DFT results

1. first transition state in the aqueous cleavage of the Si-O bond of Si(CH3)2-O in the ring Si(CH3)2O(SiH2O)3 (a cluster model of a low-k organosilicate) by HF2⁻, 3 further explicit waters, etchant at 1 mol/L, associative path; at this point: Si-F forms: ωB97M-V/SMD//B3LYP-D4 WBI of the Si–O bond to the leaving group 0.57, intrinsic atomic orbital (IAO) charge on the Si center 1.68 e, IAO charge q(O) of the leaving atom -1.02 e, forming-bond Si–F Wiberg index 0.22
2. uncovered (111) face of palladium, C atom (bonded to 3 H and C) of intact adsorbed EtOH, 0.95 nm⁻² coverage: PBEsol ΔSCF on r2SCAN+rVV10 geometries (remark: not checked against measurements) core-level C 1s binding-energy shift (relative to C bonded to 3 H and C in gaseous EtOH, after adding the adsorbate-free surface's work function) -1.26 eV